First-principles data

LaAuZnAl<sub>2</sub> (I-4m2) by hybrid DFT (HSE06) => stiffness matrix element C33 141.0 GPa, stiffness matrix element C44 48.50 GPa, Voigt-Reuss-Hill Poisson ratio ν<sub>VRH</sub> 0.267, speed of sound (longitudinal, polycrystalline) 4.501 km/s, S-wave velocity of the polycrystalline material 2.537 km/s, elastic-constant Debye temperature T<sub>D</sub> 306.2 K
CuHg<sub>2</sub>AlS<sub>4</sub> (I-4) by DFT (PBEsol) => stiffness matrix element C33 88.23 GPa, stiffness matrix element C44 33.22 GPa, Voigt-Reuss-Hill Poisson ratio ν<sub>VRH</sub> 0.353, speed of sound (longitudinal, polycrystalline) 4.174 km/s, S-wave velocity of the polycrystalline material 1.988 km/s, elastic-constant Debye temperature T<sub>D</sub> 239.7 K
Ta6CN2 (P312) by hybrid DFT (HSE06) => stiffness matrix element C33 549.5 GPa, stiffness matrix element C44 181.9 GPa, Voigt-Reuss-Hill Poisson ratio ν<sub>VRH</sub> 0.264, speed of sound (longitudinal, polycrystalline) 5.847 km/s, S-wave velocity of the polycrystalline material 3.313 km/s, elastic-constant Debye temperature T<sub>D</sub> 462.5 K
Au2Ag2SnSb (I4mm) by DFT (PBEsol) => stiffness matrix element C33 123.9 GPa, stiffness matrix element C44 27.33 GPa, Voigt-Reuss-Hill Poisson ratio ν<sub>VRH</sub> 0.389, speed of sound (longitudinal, polycrystalline) 3.382 km/s, S-wave velocity of the polycrystalline material 1.441 km/s, elastic-constant Debye temperature T<sub>D</sub> 178.8 K
Ti<sub>2</sub>CuNi<sub>3</sub>Al<sub>2</sub> (P-4m2) by DFT (PBEsol) => stiffness matrix element C33 220.2 GPa, stiffness matrix element C44 103.8 GPa, Voigt-Reuss-Hill Poisson ratio ν<sub>VRH</sub> 0.326, speed of sound (longitudinal, polycrystalline) 6.398 km/s, S-wave velocity of the polycrystalline material 3.252 km/s, elastic-constant Debye temperature T<sub>D</sub> 466.6 K
Cs<sub>2</sub>PbCl<sub>6</sub> (P-3m1) by DFT (PBEsol) => stiffness matrix element C33 14.82 GPa, stiffness matrix element C44 1.89 GPa, Voigt-Reuss-Hill Poisson ratio ν<sub>VRH</sub> 0.314, speed of sound (longitudinal, polycrystalline) 2.062 km/s, S-wave velocity of the polycrystalline material 1.074 km/s, elastic-constant Debye temperature T<sub>D</sub> 113.5 K
BAl<sub>3</sub>P<sub>3</sub>Sb (P3m1) by hybrid DFT (HSE06) => stiffness matrix element C33 215.8 GPa, stiffness matrix element C44 37.28 GPa, Voigt-Reuss-Hill Poisson ratio ν<sub>VRH</sub> 0.290, empirically predicted hardness H<sub>V</sub> 6.142 GPa, speed of sound (longitudinal, polycrystalline) 6.604 km/s, S-wave velocity of the polycrystalline material 3.593 km/s
Ba<sub>2</sub>AgAs (R-3m) by DFT (PBEsol) => stiffness matrix element C33 25.22 GPa, stiffness matrix element C44 16.50 GPa, Voigt-Reuss-Hill Poisson ratio ν<sub>VRH</sub> 0.280, speed of sound (longitudinal, polycrystalline) 2.770 km/s, S-wave velocity of the polycrystalline material 1.531 km/s, elastic-constant Debye temperature T<sub>D</sub> 151.2 K
Ba<sub>2</sub>PtH<sub>4</sub> (I4/mmm) by BEEF-vdW => stiffness matrix element C33 55.76 GPa, stiffness matrix element C44 4.53 GPa, Voigt-Reuss-Hill Poisson ratio ν<sub>VRH</sub> 0.337, speed of sound (longitudinal, polycrystalline) 2.747 km/s, S-wave velocity of the polycrystalline material 1.362 km/s, elastic-constant Debye temperature T<sub>D</sub> 173.2 K
Ti<sub>3</sub>Ir<sub>2</sub>Pt (P4/mmm) by DFT (PBEsol) => stiffness matrix element C33 360.7 GPa, stiffness matrix element C44 88.60 GPa, Voigt-Reuss-Hill Poisson ratio ν<sub>VRH</sub> 0.337, speed of sound (longitudinal, polycrystalline) 5.082 km/s, S-wave velocity of the polycrystalline material 2.519 km/s, elastic-constant Debye temperature T<sub>D</sub> 343.0 K
Mn<sub>5</sub>Rh (P-62m) by DFT (PBEsol) => stiffness matrix element C33 583.4 GPa, stiffness matrix element C44 156.5 GPa, Voigt-Reuss-Hill Poisson ratio ν<sub>VRH</sub> 0.289, speed of sound (longitudinal, polycrystalline) 7.303 km/s, S-wave velocity of the polycrystalline material 3.979 km/s, elastic-constant Debye temperature T<sub>D</sub> 596.5 K
Sr<sub>3</sub>CaGa<sub>2</sub> (P4/mmm) by DFT (PBEsol) => stiffness matrix element C33 29.24 GPa, stiffness matrix element C44 20.00 GPa, orientationally averaged unscreened plasma frequency 3.402 eV, unscreened plasma energy in the basal plane 3.798 eV, free-carrier plasma energy in the c direction 2.423 eV, ρ<sub>0λ</sub> averaged over transport directions 21.23 10⁻¹⁶ Ω m²
YTlGeI<sub>6</sub> (P312) by DFT (LDA) => stiffness matrix element C33 23.38 GPa, stiffness matrix element C44 7.99 GPa, Voigt-Reuss-Hill Poisson ratio ν<sub>VRH</sub> 0.360, speed of sound (longitudinal, polycrystalline) 2.363 km/s, S-wave velocity of the polycrystalline material 1.106 km/s, elastic-constant Debye temperature T<sub>D</sub> 108.9 K
K<sub>4</sub>TeSe (P4/mmm) by DFT (PBEsol) => stiffness matrix element C33 27.50 GPa, stiffness matrix element C44 7.15 GPa, Voigt-Reuss-Hill Poisson ratio ν<sub>VRH</sub> 0.288, speed of sound (longitudinal, polycrystalline) 3.231 km/s, S-wave velocity of the polycrystalline material 1.761 km/s, elastic-constant Debye temperature T<sub>D</sub> 170.4 K
Ta<sub>2</sub>CoAl<sub>3</sub> (R-3m) by BEEF-vdW => stiffness matrix element C33 342.1 GPa, stiffness matrix element C44 119.0 GPa, Voigt-Reuss-Hill Poisson ratio ν<sub>VRH</sub> 0.229, speed of sound (longitudinal, polycrystalline) 5.916 km/s, S-wave velocity of the polycrystalline material 3.506 km/s, elastic-constant Debye temperature T<sub>D</sub> 470.9 K
CaLaZn3In (P3m1) by hybrid DFT (HSE06) => stiffness matrix element C33 47.70 GPa, stiffness matrix element C44 24.78 GPa, Voigt-Reuss-Hill Poisson ratio ν<sub>VRH</sub> 0.252, speed of sound (longitudinal, polycrystalline) 3.752 km/s, S-wave velocity of the polycrystalline material 2.160 km/s, elastic-constant Debye temperature T<sub>D</sub> 245.9 K
Ag<sub>2</sub>Sn<sub>3</sub> (P-3m1) by vdW-DF2 => stiffness matrix element C33 36.54 GPa, stiffness matrix element C44 1.89 GPa, Voigt-Reuss-Hill Poisson ratio ν<sub>VRH</sub> 0.474, speed of sound (longitudinal, polycrystalline) 2.298 km/s, S-wave velocity of the polycrystalline material 0.510 km/s, elastic-constant Debye temperature T<sub>D</sub> 56.35 K
Ni<sub>3</sub>InSi<sub>2</sub> (P6/mmm) by DFT (PBEsol) => stiffness matrix element C33 326.2 GPa, stiffness matrix element C44 68.89 GPa, orientationally averaged unscreened plasma frequency 4.916 eV, unscreened plasma energy in the basal plane 3.557 eV, free-carrier plasma energy in the c direction 6.869 eV, ρ<sub>0λ</sub> averaged over transport directions 14.60 10⁻¹⁶ Ω m²
ZrAg2In4 (P4/mmm) by DFT (PBEsol) => stiffness matrix element C33 134.0 GPa, stiffness matrix element C44 43.69 GPa, Voigt-Reuss-Hill Poisson ratio ν<sub>VRH</sub> 0.296, speed of sound (longitudinal, polycrystalline) 4.005 km/s, S-wave velocity of the polycrystalline material 2.155 km/s, elastic-constant Debye temperature T<sub>D</sub> 257.9 K
IrRu<sub>3</sub> (P6<sub>3</sub>/mmc) by DFT (r2SCAN) => stiffness matrix element C33 720.6 GPa, stiffness matrix element C44 178.0 GPa, highest zone-center phonon frequency of the computed cell 249.7 cm^-1, ΔE<sub>mix</sub> vs. P63/mmc Ru and P63/mmc Ir -81.15 meV/atom, Voigt-Reuss-Hill Poisson ratio ν<sub>VRH</sub> 0.255, speed of sound (longitudinal, polycrystalline) 6.470 km/s
NaCaLaH<sub>6</sub> (P3) by DFT (PBEsol) => stiffness matrix element C33 116.2 GPa, stiffness matrix element C44 35.83 GPa, Voigt-Reuss-Hill Poisson ratio ν<sub>VRH</sub> 0.218, speed of sound (longitudinal, polycrystalline) 5.093 km/s, S-wave velocity of the polycrystalline material 3.059 km/s, elastic-constant Debye temperature T<sub>D</sub> 437.2 K
Pt<sub>8</sub>Cu<sub>2</sub>ZnHg (I4/mmm) by DFT (PBEsol) => stiffness matrix element C33 288.4 GPa, stiffness matrix element C44 73.30 GPa, Voigt-Reuss-Hill Poisson ratio ν<sub>VRH</sub> 0.369, speed of sound (longitudinal, polycrystalline) 4.173 km/s, S-wave velocity of the polycrystalline material 1.903 km/s, elastic-constant Debye temperature T<sub>D</sub> 261.2 K
RuGe<sub>2</sub> (I4/mcm) by hybrid DFT (HSE06) => stiffness matrix element C33 325.6 GPa, stiffness matrix element C44 85.28 GPa, highest zone-center phonon frequency of the computed cell 293.4 cm^-1, Voigt-Reuss-Hill Poisson ratio ν<sub>VRH</sub> 0.293, speed of sound (longitudinal, polycrystalline) 5.743 km/s, S-wave velocity of the polycrystalline material 3.107 km/s
Ti<sub>3</sub>Pt<sub>2</sub>Ga (P4/mmm) by HSEsol => stiffness matrix element C33 305.1 GPa, stiffness matrix element C44 121.8 GPa, Voigt-Reuss-Hill Poisson ratio ν<sub>VRH</sub> 0.313, speed of sound (longitudinal, polycrystalline) 5.202 km/s, S-wave velocity of the polycrystalline material 2.715 km/s, elastic-constant Debye temperature T<sub>D</sub> 367.8 K